Simulation summary

BiO2 (C2/c), +1% biaxial strain in the (001) plane by PBEsol => orientationally averaged effective hole mass (harmonic average) 1.779 m_e, E_strain 1.235 meV atom⁻¹, ⟨σ∥⟩ (tension positive) 1.595 GPa
B5AlN4P2 (R3), +1% biaxial strain in the (0001) plane by LDA => orientationally averaged effective hole mass (harmonic average) 0.922 m_e
MgBe3Ge4P8 (C2) by PBEsol => orientationally averaged effective hole mass (harmonic average) 0.301 m_e
PdTe2Br6 (P-1) by LDA (remark: doubtful) => orientationally averaged effective hole mass (harmonic average) 1.712 m_e
BiOF (R-3m) by r2SCAN+D3(BJ) (remark: doubtful) => orientationally averaged effective hole mass (harmonic average) 1.657 m_e
Mg4SnS2Se3 (R-3m) by r2SCAN => orientationally averaged effective hole mass (harmonic average) 0.824 m_e
CdHgS2 (Pna21), +1.5% biaxial strain in the (001) plane, other dimensions held by r2SCAN+SOC => orientationally averaged effective hole mass (harmonic average) 0.309 m_e
C24H28N2O4 (C2/c), at 3 GPa by r2SCAN+D3(BJ) => orientationally averaged effective hole mass (harmonic average) 2.032 m_e